Simulation summary

crystal	space group	system	theory	formation enthalpy [eV]
AlB2-type TiB2	P6/mmm	neutral B vacancy, 24-atom cell, B-rich	PET-MAD-S 1.6 (machine-learned potential)	2.85
cuprite Cu2O	-	neutral missing copper atom, 24-atom cell, O-rich	DFT-r2SCAN	-0.07